DFT results

At the WC level, NiAgIn in F-43m shows a calculated band gap of 0.00 eV.
At the M06-SX level, Y2PbSnO6 in R-3 shows a calculated band gap of 4.55 eV.
According to HISS, In4SbN3 in P-43m has a calculated band gap of 0.00 eV.
At the HSE06 hybrid DFT level, Na2InPS4 in I-42m shows a calculated band gap of 3.11 eV.
At the PBEsol+DMFT level, ordered W0.75Mo0.25C in Pmm2 shows a calculated band gap of 0.00 eV.
According to GGA-PBEsol, W3Te in Pm-3n (lattice parameters set to Nb3Te values) has a calculated band gap of 0.00 eV.
At the HSE06 hybrid DFT level, Sn2Pb2SSe2Te in Pmm2 shows a calculated band gap of 0.00 eV.
In experiments on unstrained Cu2O (Pn-3m), the band gap is 2.1 eV (direct). At the PBEsol+U level, Cu2O in Pn-3m (+3% biaxial strain in the (110) plane, other dimensions held) shows a calculated band gap of 0.64 eV.